According to rev-vdW-DF2, AuN2Se [P-1] has an electron effective mass of 0.83 m_0.
According to PBEsol, ordered CdSe0.25Te0.25S0.5 [Amm2] (remark: doubtful: the gap is so narrow that the bands may be inverted) has an electron effective mass of 0.06 m_0.
According to rev-vdW-DF2, W3S4TeSe [Imm2] (remark: doubtful: the gap is so narrow that the bands may be inverted) has an electron effective mass of 0.44 m_0.
According to r2SCAN, ordered Ba1.5Sr0.5ZrS2Te2 [Amm2] (remark: doubtful: the gap is so narrow that the bands may be inverted) has an electron effective mass of 0.29 m_0.
At the HLE17 level, YClBr2 [C2/m] (remark: doubtful) shows an electron effective mass of 2.09 m_0.
According to r²SCAN+D3(BJ), AlAsSiS [P3m1] has an electron effective mass of 0.53 m_0.
According to LDA, Ga2AlB2P5 [Cm] has an electron effective mass of 0.34 m_0.
At the HSE06 level, K2HfH2F4 [Amm2] shows an electron effective mass of 0.92 m_0.